First-principles data

With r²SCAN+rVV10, we obtain for VN (100) (Fm-3m) on top of Co₂MnAl (111) (Fm-3m), lattice match 2 a shortest nearest-neighbour distance across the interface of 1.82 Å.
With r²SCAN+rVV10, we obtain for YPd₃ (100) (Pm-3m) on top of ZnGa₂O₄ (100) (Fd-3m) a shortest nearest-neighbour distance across the interface of 2.31 Å and a dipole potential step across the interface of -1.31 eV.
With r²SCAN+rVV10, we obtain for P63/mmc Tc(0001) on P63/mmc Li3As(0001) a shortest nearest-neighbour distance across the interface of 2.41 Å and a dipole potential step across the interface of 2.86 eV.
Calculations on Pd (100) (Fm-3m) on top of SrGd₂O₄ (001) (Pnma) with r²SCAN+rVV10 yield a shortest nearest-neighbour distance across the interface of 2.02 Å and a dipole potential step across the interface of 1.31 eV.